Within one-shot HSE06 on r2SCAN+rVV10 orbitals and geometries, a free-standing (101) film of 4 cation layers cut from polar orthorhombic (Pca21) HfO2 (polar axis c, with 3 H2O taken up on each face and 1 × (H⁺ taken off on the positive face and H⁺ added on the negative face) per 36 Å² cell) (remark: this method missed its lab check; sensitive to the arrangement of H; the k-mesh can miss a band edge) is found to have an ionisation energy (from the bulk band edge, polarization's positive face) of 7.55 eV and an ionisation energy (from the bulk band edge, polarization's negative face) of 6.40 eV.
a free-standing (100) film of 6 cation layers cut from antipolar orthorhombic (Pbca) Hf0.5Zr0.5O2 (indexed on a 10.0 × 5.2 × 5.1 Å cell, Hf and Zr in alternate planes, with 2 × (O replaced by 2 F) on each face per 27 Å² cell) was studied in r2SCAN+rVV10 (remark: not checked against measurements; the k-mesh can miss a band edge), where its ionisation energy (mean of both faces) equals 7.71 eV, its electron affinity (mean of both faces) equals 3.39 eV and its calculated band gap (counting any surface states) equals 4.33 eV.
Within HSE06 on r2SCAN+rVV10 geometries, a free-standing (011) film of 8 cation layers cut from monoclinic (P21/c) ZrO2 (with 1 × (3 O replaced by 2 N) on each face per 38 Å² cell) (remark: not checked against measurements; the k-mesh can miss a band edge) is found to have an ionisation energy (mean of both faces) of 5.62 eV, an electron affinity (mean of both faces) of 1.42 eV and a calculated band gap (counting any surface states) of 4.19 eV.
a free-standing TiO2(101) thin film (rutile, P42/mnm, 6 cation layers) (2×1 cell, with 2 × (O replaced by 2 F) on each face per 50 Å² cell) was studied in r2SCAN+rVV10 (remark: not checked against measurements; the k-mesh can miss a band edge), where its ionisation energy (mean of both faces) equals 8.26 eV, its electron affinity (mean of both faces) equals 5.83 eV and its calculated band gap (counting any surface states) equals 2.43 eV.
a free-standing SnO2(100) thin film (rutile, P42/mnm, 6 cation layers) (2×1 cell, with 1 × (O replaced by 2 F) on each face per 30 Å² cell) was studied in one-shot HSE06 on r2SCAN+rVV10 orbitals and geometries (remark: this method missed its lab check; the k-mesh can miss a band edge), where its ionisation energy (from the bulk band edge, mean of both faces) equals 9.97 eV.
the 6-cation-layer free-standing (10-10) slab of hexagonal wurtzite ZnO (P63mc) ((2×1) surface cell of 34 Å², 2 H2O adsorbed per side) was studied in r2SCAN+rVV10 (remark: the same calculation in HSE06 missed its lab check; sensitive to the arrangement of H; the k-mesh can miss a band edge), where its ionisation energy (from the bulk band edge, mean of both faces) equals 5.77 eV.